Within r²SCAN, CoCu (P3m1) (remark: doubtful: it includes the strain energy of another functional's geometry) is found to have an enthalpy of formation of 0.06 eV atom⁻¹.
Within PW91, fluorite-type CrO2 (Fm-3m) (remark: doubtful: it includes the strain energy of another functional's geometry) is found to have an enthalpy of formation of -1.75 eV atom⁻¹. Experiment gives CrO2 (P42/mnm) a formation enthalpy of -598 kJ/mol (298 K).
GeNi4Si3 (Pm) was studied in optB86b-vdW (remark: doubtful: it includes the strain energy of another functional's geometry), where its enthalpy of formation equals -0.45 eV atom⁻¹.
Within LDA, SZr3 (P6_322) is found to have an enthalpy of formation of -0.92 eV atom⁻¹.